Calculations on Ga substituting for Mg in Sc6MgCdC2 (Fm-3m) (1 in 4) with PBE (remark: doubtful) yield a mean density of states in a window of roughly ±0.4 eV centred on EF of 0.867 states/eV per atom.
Calculations on an Ag atom occupying a Pt lattice site (Ag_Pt) in niggliite (PtSn) (12.5% Ag) with PBEsol yield a mean density of states in a window of roughly ±0.4 eV centred on EF of 0.405 states/eV per atom.
Calculations on a neutral Al vacancy in Nb6AlSiC4 (P-6m2) (48-atom cell) with PBE yield a mean density of states in a window of roughly ±0.4 eV centred on EF of 0.412 states/eV per atom.
With PBE+D3(BJ), we obtain for neutral Cu in an interstitial position (Cu_i) in 1T-S2Ti (27-atom cell) (remark: doubtful) a mean density of states in a window of roughly ±0.4 eV centred on EF of 0.274 states/eV per atom.
Calculations on an In atom occupying a Cd lattice site (In_Cd) in ordered Mg0.5Cd0.5Te (P4/mmm) (1 in 8) with LDA yield a mean density of states in a window of roughly ±0.4 eV centred on EF of 0.186 states/eV per atom.
With rev-vdW-DF2, we obtain for a Zr atom occupying a Nb lattice site (Zr_Nb) in A15 IrNb3 (1 in 24) a mean density of states in a window of roughly ±0.4 eV centred on EF of 0.758 states/eV per atom.
With PBE, we obtain for CGeSi2 (P-4m2) a mean density of states in a window of roughly ±0.4 eV centred on EF of 0.193 states/eV per atom.
With PBE, we obtain for a Mo atom occupying a Ti lattice site (Mo_Ti) in ordered Zr0.5Ti0.5N (R-3m) (1 in 7) a mean density of states in a window of roughly ±0.4 eV centred on EF of 0.416 states/eV per atom.
With PBEsol, we obtain for a neutral Ta vacancy (V_Ta) in C5Si4Ta (P3m1) (40-atom cell) a mean density of states in a window of roughly ±0.4 eV centred on EF of 0.130 states/eV per atom.
With WC, we obtain for a Ti atom occupying a Ta lattice site (Ti_Ta) in Co2IrTa (P4/mmm) (25% Ti) a mean density of states in a window of roughly ±0.4 eV centred on EF of 0.896 states/eV per atom.
Calculations on eta2-AlCu (C2/m) with r2SCAN yield a mean density of states in a window of roughly ±0.4 eV centred on EF of 0.184 states/eV per atom.
Calculations on In substituting for C in Ge5C (I-4m2) (1 in 5) with r2SCAN yield a mean density of states in a window of roughly ±0.4 eV centred on EF of 0.123 states/eV per atom.
With PBEsol, we obtain for a neutral Al vacancy (V_Al) (site 3 of 4) in Al5Ti3 (Pmmm) (32-atom cell) a mean density of states in a window of roughly ±0.4 eV centred on EF of 0.656 states/eV per atom.
Calculations on AgAl (R-3m) with r2SCAN yield a mean density of states in a window of roughly ±0.4 eV centred on EF of 0.335 states/eV per atom.
Calculations on NiSi2 (Fm-3m) with LDA yield a mean density of states in a window of roughly ±0.4 eV centred on EF of 0.291 states/eV per atom.
Calculations on a C atom occupying a B lattice site (C_B) in B2SiV5 (Fmmm) (1 in 8) with TPSS yield a mean density of states in a window of roughly ±0.4 eV centred on EF of 0.428 states/eV per atom.
With SCAN, we obtain for a Te atom occupying a Se lattice site (Te_Se) in ordered TiSe0.5S0.5 (Imm2) (25% Te) a mean density of states in a window of roughly ±0.4 eV centred on EF of 0.319 states/eV per atom.
With PBEsol, we obtain for Hf2N4TiZr (Cm) a mean density of states in a window of roughly ±0.4 eV centred on EF of 0.357 states/eV per atom and a mixing enthalpy with respect to C2/m ZrTi3N4 and C2/m ZrHf3N4 of 8.555 meV atom⁻¹.
With PBEsol, we obtain for a Sb atom occupying a Sn lattice site (Sb_Sn) in CGeSn2 (P-4m2) (1 in 16) a mean density of states in a window of roughly ±0.4 eV centred on EF of 0.209 states/eV per atom.
With r2SCAN+rVV10, we obtain for neutral antisite Ni on the Rh sublattice (Ni_Rh) in Al10Ni3Rh2 (P4/mmm) (30-atom cell) a mean density of states in a window of roughly ±0.4 eV centred on EF of 0.408 states/eV per atom.
Calculations on a Hf atom occupying a Ta lattice site (Hf_Ta) (next to 2 As and 4 P) in ordered TaAs0.5P0.5 (Imm2) (10% Hf) with vdW-DF-C09 yield a mean density of states in a window of roughly ±0.4 eV centred on EF of 0.270 states/eV per atom.
With PBEsol, we obtain for Cl substituting for S in Na4CaCS (P-6m2) (1 in 4) a mean density of states in a window of roughly ±0.4 eV centred on EF of 0.172 states/eV per atom.
Calculations on an Ag atom occupying a Mo lattice site (Ag_Mo) in MoTa2W2 (R3m) (1 in 7) with revPBE yield a mean density of states in a window of roughly ±0.4 eV centred on EF of 0.582 states/eV per atom.
Calculations on a S atom occupying a N lattice site (S_N) in NZr (P-3m1) (1 in 18) with PBEsol yield a mean density of states in a window of roughly ±0.4 eV centred on EF of 0.400 states/eV per atom.
With LDA, we obtain for HfO4W (Cmmm) (under -1% of biaxial strain in the (001) plane ({001} on the underlying tetragonal axes)) a mean density of states in a window of roughly ±0.4 eV centred on EF of 0.645 states/eV per atom.
Calculations on As substituting for Te (site 3 of 4) in WTe2 (Pmn21) (1 in 16) with PBE+D3(BJ) yield a mean density of states in a window of roughly ±0.4 eV centred on EF of 0.295 states/eV per atom.
With PW91, we obtain for a neutral Al vacancy (V_Al) (next to 6 Al, 2 Cu and 4 Mo) in Al5CuMo2 (P4/mmm) (32-atom cell) a mean density of states in a window of roughly ±0.4 eV centred on EF of 0.360 states/eV per atom.
Calculations on a neutral Pd vacancy (V_Pd) in CaP2Pd2 (I4/mmm) (25-atom cell) with r2SCAN yield a mean density of states in a window of roughly ±0.4 eV centred on EF of 0.362 states/eV per atom.
Calculations on a neutral Te vacancy (V_Te) in AgAlTe2 (R-3m) (28-atom cell) with RPBE yield a mean density of states in a window of roughly ±0.4 eV centred on EF of 0.203 states/eV per atom.
With LDA, we obtain for Al6NiRu (P-6m2) a mean density of states in a window of roughly ±0.4 eV centred on EF of 0.302 states/eV per atom.
With rev-vdW-DF2, we obtain for a neutral Sn-on-Se antisite (next to 3 Sn) in SnPtSe4 (P-3m1) (24-atom cell) a mean density of states in a window of roughly ±0.4 eV centred on EF of 0.233 states/eV per atom.
With r2SCAN, we obtain for B substituting for C (next to 6 Ti) in Ti7WC4 (R3m) (1 in 8) (remark: doubtful: the average over energy may be far from the value at the Fermi level itself, and can even change the other way) a mean density of states in a window of roughly ±0.4 eV centred on EF of 0.562 states/eV per atom.